{"formula": "Ca2O4Ta", "sg": "I4/mmm, #139", "xc": "LDA", "D(E) averaged from about 0.2 eV below to about 0.2 eV above E_F [states/eV per atom]": 0.347}
{"formula": "Ir7Sn", "sg": "Fm-3m", "xc": "PBEsol", "remark": "doubtful", "D(E) averaged from about 0.2 eV below to about 0.2 eV above E_F [states/eV per atom]": 0.732}
{"formula": "CdCu4Ti", "sg": "F-43m, #216", "case": "lattice fixed to that of ZrCu4Cd", "xc": "HSE06", "D(E) averaged from about 0.2 eV below to about 0.2 eV above E_F [states/eV per atom]": 0.250, "Voigt–Reuss–Hill shear modulus [GPa]": 44.17, "E_VRH [GPa]": 114.8, "elastic stiffness constant C11 [GPa]": 150.1, "elastic stiffness constant C12 [GPa]": 67.75, "elastic stiffness constant C44 [GPa]": 46.29}
{"formula": "Al2Pu", "sg": "P6/mmm, #191", "xc": "WC", "remark": "not the ground state", "D(E) averaged from about 0.2 eV below to about 0.2 eV above E_F [states/eV per atom]": 1.489, "mean magnitude of the group velocity on the Fermi surface [10⁵ m/s]": 2.189, "near-E_F spin polarization [%]": 60.27, "highest spin moment of any atom [Bohr magnetons]": 4.740}
{"formula": "Fe", "sg": "Fm-3m, #225", "case": "+1.5% strain along [111], no Poisson relaxation", "xc": "r2SCAN", "D(E) averaged from about 0.2 eV below to about 0.2 eV above E_F [states/eV per atom]": 0.821, "mean magnitude of the group velocity on the Fermi surface [10⁵ m/s]": 4.441, "near-E_F spin polarization [%]": -67.24}
{"formula": "Nb3Pt2W3", "sg": "Pmm2, #25", "xc": "TM", "D(E) averaged from about 0.2 eV below to about 0.2 eV above E_F [states/eV per atom]": 1.199}
{"formula": "NbS6Sn2", "sg": "C2/m, #12", "case": "+3% strain along [001], no Poisson relaxation", "xc": "SOGGA", "D(E) averaged from about 0.2 eV below to about 0.2 eV above E_F [states/eV per atom]": 0.211}
{"formula": "L21 Fe2GaTi", "xc": "PBEsol", "remark": "doubtful: the cells may differ in a second way, such as a distortion that only some of them made, so their differences needn't come from the stated change", "D(E) averaged from about 0.2 eV below to about 0.2 eV above E_F [states/eV per atom]": 0.859}
{"formula": "CrRuIr2", "sg": "P4/mmm", "case": "on the lattice of NbRuIr2", "xc": "SCAN", "remark": "doubtful", "D(E) averaged from about 0.2 eV below to about 0.2 eV above E_F [states/eV per atom]": 0.833, "mean magnitude of the group velocity on the Fermi surface [10⁵ m/s]": 4.735, "near-E_F spin polarization [%]": 16.06, "highest spin moment of any atom [Bohr magnetons]": 2.566}
{"formula": "Ga4HfTi2", "sg": "Immm, #71", "xc": "HSE06", "D(E) averaged from about 0.2 eV below to about 0.2 eV above E_F [states/eV per atom]": 0.354}
{"formula": "CaLiGa3", "sg": "I-4m2", "case": "-4.5% uniaxial strain along [100]", "xc": "sX-LDA", "D(E) averaged from about 0.2 eV below to about 0.2 eV above E_F [states/eV per atom]": 0.316}
{"formula": "F5PdSr", "sg": "Immm, #71", "case": "lattice fixed to that of CaPdF5", "xc": "LDA", "D(E) averaged from about 0.2 eV below to about 0.2 eV above E_F [states/eV per atom]": 0.113}
{"formula": "B4LaNb", "sg": "P6/mmm, #191", "xc": "HSE06", "D(E) averaged from about 0.2 eV below to about 0.2 eV above E_F [states/eV per atom]": 0.119}
{"formula": "Co2Cu3Pt2", "sg": "C2/m, #12", "case": "(001) biaxial strain, ε = -0.75%", "xc": "HSE03", "D(E) averaged from about 0.2 eV below to about 0.2 eV above E_F [states/eV per atom]": 0.345, "near-E_F spin polarization [%]": -29.77, "highest spin moment of any atom [Bohr magnetons]": 2.310}
{"formula": "CoCr3Mn", "sg": "I4mm, #107", "xc": "PBEsol", "D(E) averaged from about 0.2 eV below to about 0.2 eV above E_F [states/eV per atom]": 1.126, "near-E_F spin polarization [%]": -6.22, "highest spin moment of any atom [Bohr magnetons]": 1.368}
{"formula": "Ag5RhPt2", "sg": "P3m1", "case": "on the lattice of Fe5RhPt2", "xc": "r2SCAN", "D(E) averaged from about 0.2 eV below to about 0.2 eV above E_F [states/eV per atom]": 0.553}